{"formula": "Cu3VO4", "sg": "I-42m", "case": "at 4 GPa", "xc": "PET-OMat-S (machine-learned potential)", "V/N [Å³/atom]": 11.6}
{"formula": "Mo2IrCo", "sg": "P3m1", "xc": "r2SCAN", "V/N [Å³/atom]": 14.3}
{"formula": "Ba2ZrTiO6", "sg": "P4/mmm", "case": "-1% uniaxial strain along [110]", "xc": "LDA", "V/N [Å³/atom]": 13.2}
{"formula": "ThCr2Si2-type LaPd2As2", "case": "+2% biaxial strain in the (001) plane", "xc": "r2SCAN", "V/N [Å³/atom]": 19.9}